When alpha-quartz silica (P3$_2$21, No. 154) is calculated with DFT (PBE), the energy relative to the P41212 structure is 7.68 meV/atom.